1. hexagonal La2O3 (#164), molybdenum in an interstitial position (Mo_i): DD-RSH-CAM (remark: a lower state may be missing; a further charge may be stable; this method missed its lab check) highest stable charge state 6 e, lowest charge state that is stable 0.00 e
2. GaAl7N8 (Cm), interstitial Si, an ordered alloy: DD-RSH-CAM (remark: a lower state may be missing; this method missed its lab check) highest stable charge state 4 e, lowest charge state that is stable -2 e
3. HfZrO4 (#4), zirconium-site phosphorus (P_Zr), ordered phase of the alloy: hybrid DFT (HSE06) (remark: this method missed its lab check) highest stable charge state 1 e, lowest charge state that is stable -1 e
4. Dy2O3 (Ia-3), interstitial Li: r2SCAN with HSE06 band edges (remark: a lower state may be missing; a further charge may be stable) highest stable charge state 1 e, lowest charge state that is stable 0.00 e
5. hexagonal CdS, cadmium-site germanium (Ge_Cd): hybrid DFT (HSE06) (remark: a further charge may be stable) highest stable charge state 2 e, lowest charge state that is stable 0.00 e
6. CuAu-ordered GaAlAs2 (P-4m2), Sb on Al's site, an ordered alloy: r2SCAN with HSE06 band edges highest stable charge state 2 e, lowest charge state that is stable 0.00 e
7. ZrO2 (#137), chromium in an interstitial position (Cr_i): hybrid DFT (HSE06) (remark: a lower state may be missing; a further charge may be stable; this method missed its lab check) highest stable charge state 5 e, lowest charge state that is stable 0.00 e
8. zinc-blende InSb, molybdenum in an interstitial position (Mo_i): r2SCAN+rVV10 with HSE06 band edges (remark: a lower state may be missing; a further charge may be stable; a charge may not be stable; this method missed its lab check) highest stable charge state 2 e
9. rhombohedral Bi2Te3 (R-3m), Cu on Bi's site: hybrid DFT (HSE06) (remark: a further charge may be stable; this method missed its lab check) highest stable charge state 0.00 e, lowest charge state that is stable -2 e
10. 2H-WSe2, tungsten-site palladium (Pd_W): DD-RSH-CAM highest stable charge state 1 e
11. rutile (TiO2), titanium-site carbon (C_Ti): r2SCAN with HSE06 band edges highest stable charge state 4 e, lowest charge state that is stable 0.00 e
12. Pb2ZrTiO6 (#160), lead-site gallium (Ga_Pb), lattice site of multiplicity 3 and Wyckoff letter a, bonded to 9 O, bond lengths averaging 2.77 Å: DD-RSH-CAM (remark: this method missed its lab check) highest stable charge state 1 e, lowest charge state that is stable -1 e